[r2SCAN+DMFT at 600 K with a fixed double counting, paramagnetic, from the conductivity under 0.5 eV] fcc Ni, double counting: fixed, kelvin: 600, wavelength: 633: plasma energy of the conductivity under 0.5 eV by DMFT = 6.04 eV
[r2SCAN+DMFT at 600 K with a fixed double counting, paramagnetic, from the conductivity under 0.5 eV] La2Ni9Al (space group Cmmm, no. 65), double counting: fixed, kelvin: 600, wavelength: 633: plasma energy of the conductivity under 0.5 eV by DMFT = 4.21 eV
[r2SCAN+DMFT at 600 K with a fixed double counting, paramagnetic, from the conductivity under 0.5 eV] MoSi2-type FeAl2 (space group I4/mmm), double counting: fixed, kelvin: 600, wavelength: 633: plasma energy of the conductivity under 0.5 eV by DMFT = 0.86 eV